DFT results

r²SCAN+rVV10 predicts that the (1 0 1) surface plane of potassium antimonide (KSb) (P2_12_12_1) (against: water) has an ionisation energy I at the semilocal level of 2.68 eV and an electron affinity (semilocal DFT) of 1.78 eV.